Within r2SCAN, AmHg₂Cd in #225 is found to have a formation enthalpy of -0.38 eV per atom. Within r2SCAN, KRhHfS₃ in #11 is found to have a minimum rhodium–sulfur bond distance d_min of 2.31 Å, a minimum hafnium–sulfur bond distance d_min of 2.50 Å and a minimum potassium–sulfur bond distance d_min of 3.14 Å. Within r2SCAN + spin-orbit coupling, C₈H₈N₂ in #19 is found to have a spin-splitting energy ΔE (VB) of 0.00 meV and a spin splitting Δ_CB of 0.00 meV. Within r2SCAN, Rb2Mg3NbF12 in R-3m is found to have a J_s of 0.042 T. Y₂Ni₂Si₃ in #63 was studied in r2SCAN, where its average interband ε₂ between 800 and 2500 nm equals 25. Within r2SCAN, RhPdAuSn in #47 is found to have a 450 nm reflectance of 51 %, a 550 nm reflectance of 54 %, a 633 nm reflectance of 58 % and a 650 nm reflectance of 59 %. SrSnSe₂ in #123 was studied in r2SCAN+rVV10, where its minimum tin–selenium bond distance d_min equals 3.06 Å and its minimum strontium–selenium bond distance d_min equals 3.06 Å. Within r2SCAN + spin-orbit coupling, Ag₃SF in #146 is found to have a spin-splitting energy ΔE (VB) of 120 meV, a spin splitting Δ_CB of 0.00 meV and a linear spin-splitting coefficient of the conduction band of 0.10 eV Å. Within r2SCAN shifted to the HSE06 gap, AcPuN₃ in #12 is found to have a n_∞ of 3.01, an ion-clamped dielectric constant of 9.09, an index of refraction n for 589 nm light of 3.50, a long-wavelength refractive-index anisotropy of 0.288, a refractive-index anisotropy at 589 nm of 0.643 and an E_onset (direct absorption, α = 1/μm) of 1.86 eV. Within r2SCAN+U, Li₃FeHP₂O₈ in #2 is found to have an electron DOS effective mass of 30 m_0, a N_c at 300 K of 4.2e+21 cm^-3, a CB1–CB2 separation within the CBM spin channel of 0.05 eV, a hole density-of-states effective mass of 29 m_0, a N_v at 300 K of 4e+21 cm^-3 and a separation of the two highest valence bands in the VBM spin channel of 1.23 eV. Within r2SCAN, Hf₄AuGaC₂ in #187 is found to have a minimum hafnium–carbon bond distance d_min of 2.26 Å, a minimum hafnium–gallium bond distance d_min of 2.92 Å and a minimum hafnium–gold bond distance d_min of 2.93 Å. Within HSE06, CaMgGe in P4/nmm is found to have a calculated E_g^dir of 0.55 eV and a calculated band gap including spin-orbit coupling of 0.44 eV.